Rh(111)/BaO-terminated BaTiO3(001) (cubic perovskite type) by r²SCAN+rVV10 => metal–substrate distance 2.97 Å
α-Dy by r²SCANh (remark: 4f moments left out) => magnetic moment 0.67 Bohr magnetons per atom [measured: saturation moment per atom = 10 μB (hcp, 0 K)]